formula, space group, theory, result
NiMnP₂O₈, "P2₁/m, monoclinic", r2SCAN+U, hole effective mass along b 3.6 mₑ; effective mass of holes in the [101] direction 6.1 mₑ; hole mass 24° off the a-axis 32 mₑ
RuTaBaAs₂, "I-4m2, tetragonal", r2SCAN meta-GGA, absorption cross section per unit volume of a small sphere in water from 400 to 700 nm 13 μm²/μm³; absorption cross section per unit volume of a small sphere in water from 700 to 1350 nm 6.7 μm²/μm³
Cr₃SbP₆O₂₄, "P1, triclinic", r2SCAN+U, formation energy per atom -2.18 eV atom⁻¹
C6H10O5, C2, r2SCAN+rVV10, C44 7.2 GPa; C55 2.8 GPa; C66 9.8 GPa; C15 -0.2 GPa; C25 -0.7 GPa; C35 -5.3 GPa
Sm10S19, P42/n, r2SCAN meta-GGA, Bader volume averaged over Sm sites 17.0 Å³; Bader volume averaged over S sites 24.0 Å³
C₁₀H₁₄B₂Cl₄MnN₂O₄, "P-1, triclinic", r2SCAN+rVV10, formation energy per atom -0.66 eV atom⁻¹
MnNiIr2, P4/mmm, r2SCAN meta-GGA, L* (CIELAB colour) 84; a* (CIELAB colour) 1; CIELAB b* -3; CIELAB chroma 3
Sc₅KSe₈, "C2/m, monoclinic", r2SCAN+rVV10 shifted to the HSE06 gap, refractive index at 589 nm at 13° to the c axis 2.91; refractive index at 589 nm for light polarized at 28° to a 3.01; refractive index along the b axis at 589 nm 3.12
PtCuTe₄, "P2/m, monoclinic", r2SCAN+rVV10, mean Bader effective charge Q_B of Cu 0.20 e; mean Bader effective charge Q_B of Pt -0.45 e; mean Bader effective charge Q_B of Te 0.06 e
SnSc₆As₂Te₃, "C2/m, monoclinic", r2SCAN meta-GGA, L* (CIELAB colour) 66; a* (CIELAB colour) 3; CIELAB b* 0.00; CIELAB chroma 3
MnCe₃Na₄S₈, "R-3m, rhombohedral", r2SCAN meta-GGA, formation energy per atom -1.84 eV atom⁻¹
MnFe3Rh4, P4/mmm, r2SCAN meta-GGA, reflectance at a wavelength of 450 nm 60 %; reflectance at a wavelength of 550 nm 61 %; reflectance at a wavelength of 633 nm 57 %; reflectance at a wavelength of 650 nm 57 %
Ti₂Si₃, "Fmmm, orthorhombic", r2SCAN meta-GGA, distance between nearest silicon atoms 2.32 Å; Ti–Si nearest-neighbor distance 2.58 Å
AcNpPO2, Cmcm, HSE06 hybrid DFT, theoretical bandgap 0.00 eV
YTl₃I₆, "C2, monoclinic", r2SCAN+rVV10, Bader volume averaged over Tl sites 33.3 Å³; Bader volume averaged over Y sites 16.1 Å³; Bader volume averaged over I sites 52.0 Å³
Rb3NdV2O8, P-3m1, r2SCAN meta-GGA, cell volume per atom 18.2 Å^3/atom